Formula & Space group & Case & Theory & Remark & Result \\
\hline
Co₂Ga₃ & P3̄m1, No. 164 & - & PBEsol+DMFT & - & largest paramagnetic-state d-shell local moment at long times 0.211 Bohr magnetons; maximum instantaneous local moment of a d shell 1.385 Bohr magnetons; quasiparticle mass enhancement 1/Z 1.410 \\
CaPdTe & P6̄m2, No. 187 & - & r²SCAN & - & resistivity–mean free path product in the basal plane 75.69 10⁻¹⁶ Ω m²; ρλ product along [001] 59.33 10⁻¹⁶ Ω m² \\
wolframite-type ScTaO₄ & P2/c, No. 13 & - & HSE & - & smallest first-neighbour distance of scandium 2.082 angstrom; maximum first-shell Sc–neighbour separation r_max 2.172 angstrom \\
MnRh2Al3 & P4/mmm & on the lattice of MnCo2Al3 & r²SCAN & without LO-TO splitting & maximum zone-center phonon frequency (no LO-TO splitting) 463 1/cm \\